Computed values

Cu₃Cd₂Zn₂Al₃Te₈Se₂ in C2
functional: r²SCAN
electronic permittivity by r2SCAN: 8.12

Pb3O2(OH)2 in I-4, (110) surface
functional: r2SCAN+rVV10
semilocal electron affinity: 2.32 eV
semilocal ionisation energy: 4.95 eV